Q: What does DD-r2SCAN give for a V<sub>Hf</sub>-H<sub>i</sub> pair in monoclinic hafnium dioxide in #14 (total magnetic moment 1 μB for q = -2 and 0 μB for q = -3) (remark: one charge is never the lowest (negative U); such values missed their lab check)?
A: The Franck–Condon shift d<sub>FC</sub> in charge state -2, from the geometry of charge state -3 is 1.36 eV, the Huang–Rhys factor in charge state -2, starting from the geometry of charge state -3 is 36, the effective harmonic phonon energy of the q = -2 potential energy curve in the -2/-3 configuration coordinate diagram is 33 meV, the Franck–Condon shift d<sub>FC</sub> in charge state -3, from the geometry of charge state -2 is 1.72 eV, the Huang–Rhys factor in charge state -3, starting from the geometry of charge state -2 is 45 and the effective harmonic phonon energy of the q = -3 potential energy curve in the -2/-3 configuration coordinate diagram is 35 meV.

Q: What does HISS give for a vacancy of Be in wurtzite BeO in P63mc (net spin 1 μB at charge -1 and 0 μB at charge -2) (remark: such values missed their lab check)?
A: The Franck–Condon shift d<sub>FC</sub> in charge state -1, from the geometry of charge state -2 is 1.36 eV, the Huang–Rhys factor in charge state -1, starting from the geometry of charge state -2 is 13, the effective harmonic phonon energy of the q = -1 potential energy curve in the -1/-2 configuration coordinate diagram is 98 meV, the Franck–Condon shift d<sub>FC</sub> in charge state -2, from the geometry of charge state -1 is 1.54 eV, the Huang–Rhys factor in charge state -2, starting from the geometry of charge state -1 is 13 and the effective harmonic phonon energy of the q = -2 potential energy curve in the -1/-2 configuration coordinate diagram is 112 meV.

Q: What does HSE06 give for a C<sub>O</sub>-H<sub>i</sub> pair in alpha-aluminium oxide (M<sub>tot</sub> = 0 μ_B at q = +3, M<sub>tot</sub> = 1 μ_B at q = +2, metastable state at q = +2) (remark: it has rearranged away from the named sites; one charge is never the lowest (negative U); such values missed their lab check)?
A: The Franck–Condon shift d<sub>FC</sub> in charge state +3, from the geometry of charge state +2 is 3.05 eV and the Franck–Condon shift d<sub>FC</sub> in charge state +2, from the geometry of charge state +3 is 4.10 eV.

Task: estimate the HISS result for Ge<sub>Al</sub> in zinc-blende aluminium arsenide in #216 (total magnetic moment 0 μB for q = +1 and 1 μB for q = 0) (remark: such values missed their lab check).
Answer: Franck–Condon shift d<sub>FC</sub> in charge state +1, from the geometry of charge state 0 0.25 eV, Huang–Rhys factor in charge state +1, starting from the geometry of charge state 0 9.4, effective harmonic phonon energy of the q = +1 potential energy curve in the +1/0 configuration coordinate diagram 25 meV, Franck–Condon shift d<sub>FC</sub> in charge state 0, from the geometry of charge state +1 0.22 eV, Huang–Rhys factor in charge state 0, starting from the geometry of charge state +1 9.0 and effective harmonic phonon energy of the q = 0 potential energy curve in the +1/0 configuration coordinate diagram 22 meV

Q: What does HSE06 give for O<sub>i</sub> in cubic magnesia (MgO) in #225 (total magnetic moment 0 μB for q = 0 and 1 μB for q = -1) (remark: one charge is never the lowest (negative U); from an extrapolated curve; such values missed their lab check)?
A: The Franck–Condon shift d<sub>FC</sub> in charge state -1, from the geometry of charge state 0 is 3.54 eV and the Huang–Rhys factor in charge state -1, starting from the geometry of charge state 0 is 47.

Task: estimate the r²SCAN result for interstitial H in ZnTe in F-43m (net spin 1 μB at charge 0 and 0 μB at charge -1) (remark: one charge is never the lowest (negative U); from an extrapolated curve; such values missed their lab check).
Answer: Franck–Condon shift d<sub>FC</sub> in charge state 0, from the geometry of charge state -1 1.00 eV

Q: What does HSE06 give for Fe<sub>Hf</sub> in tetragonal hafnium orthosilicate (HfSiO<sub>4</sub>) in #141 (total magnetic moment 6 μB for q = 0 and 5 μB for q = -1) (remark: the spin is unsure; from an extrapolated curve; such values missed their lab check)?
A: The Franck–Condon shift d<sub>FC</sub> in charge state 0, from the geometry of charge state -1 is 0.92 eV and the Huang–Rhys factor in charge state 0, starting from the geometry of charge state -1 is 24.

Task: estimate the HISS result for As<sub>O</sub> in zincite (zinc(II) oxide) (M<sub>tot</sub> = 0 μ_B at q = +5, M<sub>tot</sub> = 1 μ_B at q = +4, metastable state at q = +5) (remark: it has rearranged away from the named sites; one charge is never the lowest (negative U); the same atoms are lower as another defect; an unsure charge correction; from an extrapolated curve; such values missed their lab check).
Answer: Franck–Condon shift d<sub>FC</sub> in charge state +4, from the geometry of charge state +5 2.15 eV

Q: What does r²SCAN give for a vacancy of Sn in rutile SnO2 in P42/mnm (net spin 1 μB at charge -3 and 0 μB at charge -4) (remark: an unsure charge correction; such values missed their lab check)?
A: The Franck–Condon shift d<sub>FC</sub> in charge state -3, from the geometry of charge state -4 is 0.37 eV, the Huang–Rhys factor in charge state -3, starting from the geometry of charge state -4 is 7.5, the effective harmonic phonon energy of the q = -3 potential energy curve in the -3/-4 configuration coordinate diagram is 22 meV, the Franck–Condon shift d<sub>FC</sub> in charge state -4, from the geometry of charge state -3 is 1.09 eV, the Huang–Rhys factor in charge state -4, starting from the geometry of charge state -3 is 30 and the effective harmonic phonon energy of the q = -4 potential energy curve in the -3/-4 configuration coordinate diagram is 31 meV.

Task: estimate the HSE06 result for a N<sub>O</sub>-V<sub>Zn</sub> pair in monoclinic indium gallium zinc oxide (InGaZnO<sub>4</sub>) in #10 (cation-ordered structure, O site coordinated by 2 Ga + 2 Zn (mean distance 1.99 Å), total magnetic moment 2 μB for q = +1 and 1 μB for q = 0) (remark: one charge is never the lowest (negative U); such values missed their lab check).
Answer: Franck–Condon shift d<sub>FC</sub> in charge state +1, from the geometry of charge state 0 1.36 eV, Huang–Rhys factor in charge state +1, starting from the geometry of charge state 0 37, effective harmonic phonon energy of the q = +1 potential energy curve in the +1/0 configuration coordinate diagram 33 meV, effective harmonic phonon energy of the q = 0 potential energy curve in the +1/0 configuration coordinate diagram 35 meV and emission bandwidth at 0 K for hole capture by a center of charge 0 0.53 eV

Q: What does DD-r2SCAN give for a Ca<sub>Ga</sub>-V<sub>O</sub> pair in β-gallia (3 Ga around the O site (mean 1.91 Å) and 6 O around the Ga site (mean 2.00 Å), M = 0 μ_B for charge +1, 1 μ_B for charge 0) (remark: one charge is never the lowest (negative U); from an extrapolated curve; such values missed their lab check)?
A: The Franck–Condon shift d<sub>FC</sub> in charge state 0, from the geometry of charge state +1 is 2.45 eV.

Task: estimate the r²SCAN result for interstitial O in HfZrO4 in Pc (net spin 1 μB at charge +1 and 0 μB at charge 0) (remark: one charge is never the lowest (negative U); from an extrapolated curve; such values missed their lab check).
Answer: Franck–Condon shift d<sub>FC</sub> in charge state +1, from the geometry of charge state 0 0.73 eV and Huang–Rhys factor in charge state +1, starting from the geometry of charge state 0 20

Q: What does DD-r2SCAN give for a Si<sub>As</sub>-V<sub>As</sub> pair in zinc-blende gallium(III) arsenide (total magnetic moment 0 μB for q = 0 and 1 μB for q = -1) (remark: one charge is never the lowest (negative U); such values missed their lab check)?
A: The Franck–Condon shift d<sub>FC</sub> in charge state 0, from the geometry of charge state -1 is 0.39 eV, the Huang–Rhys factor in charge state 0, starting from the geometry of charge state -1 is 32, the effective harmonic phonon energy of the q = 0 potential energy curve in the 0/-1 configuration coordinate diagram is 12 meV, the Franck–Condon shift d<sub>FC</sub> in charge state -1, from the geometry of charge state 0 is 0.49 eV, the Huang–Rhys factor in charge state -1, starting from the geometry of charge state 0 is 38 and the effective harmonic phonon energy of the q = -1 potential energy curve in the 0/-1 configuration coordinate diagram is 13 meV.

Q: What does r²SCAN give for Zr on Si's site next to a vacancy of O in α-quartz SiO2 in P3221 (net spin 0 μB at charge +2 and 1 μB at charge +1, in a metastable form at charge +2) (remark: one charge is never the lowest (negative U); such values missed their lab check)?
A: The Franck–Condon shift d<sub>FC</sub> in charge state +2, from the geometry of charge state +1 is 3.35 eV and the Franck–Condon shift d<sub>FC</sub> in charge state +1, from the geometry of charge state +2 is 1.56 eV.

Task: estimate the r²SCAN result for Co on Al's site in rhombohedral LaAlO3 in R-3c (net spin 3 μB at charge -1 and 2 μB at charge -2) (remark: such values missed their lab check).
Answer: Franck–Condon shift d<sub>FC</sub> in charge state -1, from the geometry of charge state -2 0.81 eV, Huang–Rhys factor in charge state -1, starting from the geometry of charge state -2 19, effective harmonic phonon energy of the q = -1 potential energy curve in the -1/-2 configuration coordinate diagram 32 meV, Franck–Condon shift d<sub>FC</sub> in charge state -2, from the geometry of charge state -1 0.75 eV, Huang–Rhys factor in charge state -2, starting from the geometry of charge state -1 18 and effective harmonic phonon energy of the q = -2 potential energy curve in the -1/-2 configuration coordinate diagram 31 meV

Task: estimate the HISS result for Ni on Ti's site in anatase TiO2 in I41/amd (net spin 1 μB at charge -1 and 2 μB at charge -2) (remark: a lower electronic state was found; such values missed their lab check).
Answer: Franck–Condon shift d<sub>FC</sub> in charge state -1, from the geometry of charge state -2 1.38 eV, Huang–Rhys factor in charge state -1, starting from the geometry of charge state -2 22, effective harmonic phonon energy of the q = -1 potential energy curve in the -1/-2 configuration coordinate diagram 58 meV, Franck–Condon shift d<sub>FC</sub> in charge state -2, from the geometry of charge state -1 1.38 eV, Huang–Rhys factor in charge state -2, starting from the geometry of charge state -1 28 and effective harmonic phonon energy of the q = -2 potential energy curve in the -1/-2 configuration coordinate diagram 44 meV

Q: What does HSE06 give for Ti<sub>W</sub> in 2H-tungsten disulphide in #194 (total magnetic moment 1 μB for q = -1 and 0 μB for q = -2) (remark: an unsure charge correction; such values missed their lab check)?
A: The Franck–Condon shift d<sub>FC</sub> in charge state -1, from the geometry of charge state -2 is 0.02 eV, the Huang–Rhys factor in charge state -1, starting from the geometry of charge state -2 is 0.92, the effective harmonic phonon energy of the q = -1 potential energy curve in the -1/-2 configuration coordinate diagram is 22 meV, the Franck–Condon shift d<sub>FC</sub> in charge state -2, from the geometry of charge state -1 is 0.02 eV, the Huang–Rhys factor in charge state -2, starting from the geometry of charge state -1 is 0.94 and the effective harmonic phonon energy of the q = -2 potential energy curve in the -1/-2 configuration coordinate diagram is 23 meV.

Task: estimate the HISS result for Ag<sub>Zr</sub> in monoclinic zirconium oxide (total magnetic moment 0 μB for q = +1 and 1 μB for q = 0) (remark: the same atoms are lower as another defect; the spin is unsure; one charge is never the lowest (negative U); such values missed their lab check).
Answer: Franck–Condon shift d<sub>FC</sub> in charge state 0, from the geometry of charge state +1 1.34 eV

Q: What does DD-r2SCAN give for P<sub>N</sub> in wurtzite aluminium nitride (M<sub>tot</sub> = 0 μ_B at q = +2, M<sub>tot</sub> = 1 μ_B at q = +1, metastable state at q = +2) (remark: a lower electronic state was found; such values missed their lab check)?
A: The Franck–Condon shift d<sub>FC</sub> in charge state +2, from the geometry of charge state +1 is 1.14 eV and the Franck–Condon shift d<sub>FC</sub> in charge state +1, from the geometry of charge state +2 is 3.33 eV.

Task: estimate the r²SCAN result for a Te<sub>Si</sub>-Te<sub>Si</sub> pair in diamond cubic elemental silicon (total magnetic moment 0 μB for q = +2 and 1 μB for q = +1) (remark: it has rearranged away from the named sites; depends on the cell's size; such values missed their lab check).
Answer: Franck–Condon shift d<sub>FC</sub> in charge state +2, from the geometry of charge state +1 0.03 eV, Huang–Rhys factor in charge state +2, starting from the geometry of charge state +1 2.0, effective harmonic phonon energy of the q = +2 potential energy curve in the +2/+1 configuration coordinate diagram 15 meV, Franck–Condon shift d<sub>FC</sub> in charge state +1, from the geometry of charge state +2 0.03 eV, Huang–Rhys factor in charge state +1, starting from the geometry of charge state +2 1.9 and effective harmonic phonon energy of the q = +1 potential energy curve in the +2/+1 configuration coordinate diagram 14 meV

Q: What does HISS give for Hf<sub>Ge</sub> in alpha-quartz germanium oxide in #152 (total magnetic moment 1 μB for q = +1 and 0 μB for q = 0) (remark: from an extrapolated curve; such values missed their lab check)?
A: The Franck–Condon shift d<sub>FC</sub> in charge state +1, from the geometry of charge state 0 is 1.34 eV and the Huang–Rhys factor in charge state +1, starting from the geometry of charge state 0 is 45.

Q: What does HSE06 give for Ge<sub>La</sub> in A-lanthanum(III) oxide (total magnetic moment 1 μB for q = -2 and 0 μB for q = -3) (remark: one charge is never the lowest (negative U); it has rearranged away from the named sites; such values missed their lab check)?
A: The Franck–Condon shift d<sub>FC</sub> in charge state -2, from the geometry of charge state -3 is 0.90 eV, the Huang–Rhys factor in charge state -2, starting from the geometry of charge state -3 is 36, the effective harmonic phonon energy of the q = -2 potential energy curve in the -2/-3 configuration coordinate diagram is 19 meV, the Franck–Condon shift d<sub>FC</sub> in charge state -3, from the geometry of charge state -2 is 0.95 eV, the Huang–Rhys factor in charge state -3, starting from the geometry of charge state -2 is 35 and the effective harmonic phonon energy of the q = -3 potential energy curve in the -2/-3 configuration coordinate diagram is 21 meV.

Task: estimate the HSE06 result for Mg<sub>C</sub> in cubic diamond (carbon) (total magnetic moment 2 μB for q = 0 and 1 μB for q = -1) (remark: such values missed their lab check).
Answer: Franck–Condon shift d<sub>FC</sub> in charge state 0, from the geometry of charge state -1 0.13 eV, Huang–Rhys factor in charge state 0, starting from the geometry of charge state -1 1.5, effective harmonic phonon energy of the q = 0 potential energy curve in the 0/-1 configuration coordinate diagram 88 meV, Franck–Condon shift d<sub>FC</sub> in charge state -1, from the geometry of charge state 0 0.12 eV, Huang–Rhys factor in charge state -1, starting from the geometry of charge state 0 1.3 and effective harmonic phonon energy of the q = -1 potential energy curve in the 0/-1 configuration coordinate diagram 92 meV

Task: estimate the HISS result for a Ca<sub>Ga</sub>-P<sub>N</sub> pair in wurtzite gallium(III) nitride (M<sub>tot</sub> = 1 μ_B at q = +2, M<sub>tot</sub> = 0 μ_B at q = +1, metastable state at q = +2) (remark: it has rearranged away from the named sites; one charge is never the lowest (negative U); such values missed their lab check).
Answer: Franck–Condon shift d<sub>FC</sub> in charge state +2, from the geometry of charge state +1 0.68 eV, Huang–Rhys factor in charge state +2, starting from the geometry of charge state +1 19, effective harmonic phonon energy of the q = +2 potential energy curve in the +2/+1 configuration coordinate diagram 31 meV, Franck–Condon shift d<sub>FC</sub> in charge state +1, from the geometry of charge state +2 0.83 eV, Huang–Rhys factor in charge state +1, starting from the geometry of charge state +2 20 and effective harmonic phonon energy of the q = +1 potential energy curve in the +2/+1 configuration coordinate diagram 36 meV